Q: What does optB88-vdW//rev-vdW-DF2 give for SiH2N(CH3)2* dissociation to N(CH3)2* + SiH2* on Si-terminated WSi2(112) (tetragonal phase) (remark: the same calculation in rev-vdW-DF2 missed its lab check)?
A: The activation barrier from the adsorbed reactant is 0.40 eV.

Q: What does RPBE//rev-vdW-DF2 give for Al(N(CH3)2)Cl2* → AlCl2* + N(CH3)2* over the Al/Ir-terminated IrAl (110) surface?
A: The activation barrier from the adsorbed reactant is 1.01 eV and the energy of the transition state relative to the gas-phase reactant is -0.19 eV.